DFT results

PBEsol on r²SCAN+rVV10 geometries gives an unsupported 6-cation-layer (100) slab cleaved from ferroelectric o-Hf0.5Zr0.5O2 (Pca21) (polar c axis, layer-by-layer Hf/Zr ordering, 1 adsorbed H2O per face per 26 Å² surface unit cell) (remark: the same calculation in r2SCAN+rVV10 missed its lab check) a specific surface energy (mean of both faces, relative to the crystal and free H2O at 0 K) of 0.35 J/m2 and a total-energy change on adsorption per H2O added to the pristine slab (negative if stabilizing) of -1.901 eV. LDA on r²SCAN+rVV10 geometries gives an unsupported (-111) nanosheet comprising 5 cationic layers of m-HfO2 (P21/c) (HF coverage of 1 per 44 Å² on each side) (remark: not checked against measurements) a specific surface energy (mean of both faces, relative to the crystal and free HF at 0 K) of 0.56 J/m2, a formation energy relative to monoclinic P21/c bulk and gas-phase HF at 0 K of 152.9 meV per cation and a total-energy change on adsorption per HF added to the pristine slab (negative if stabilizing) of -2.267 eV. r²SCAN on r²SCAN+rVV10 geometries predicts that a free-standing (101) slab of tetragonal (P42/nmc) ZrO2 with 2 cation layers (4 adsorbed H2O per face per 45 Å² surface unit cell, indices based on a 3.6 × 3.6 × 5.2 Å unit cell) (remark: the same calculation in r2SCAN+rVV10 missed its lab check) has a specific surface energy (mean of both faces, relative to the crystal and free H2O at 0 K) of -0.35 J/m2 and a total-energy change on adsorption per H2O added to the pristine slab (negative if stabilizing) of -1.088 eV. LDA on r²SCAN+rVV10 geometries predicts that a free-standing (100) film of 6 cation layers cut from rutile (P42/mnm) TiO2 (2×2 cell, with 1 H2O taken up on each face per 54 Å² cell) (remark: the same calculation in r2SCAN+rVV10 missed its lab check) has a specific surface energy (mean of both faces, relative to the crystal and free H2O at 0 K) of 0.61 J/m2 and a total-energy change on adsorption per H2O added to the pristine slab (negative if stabilizing) of -1.565 eV.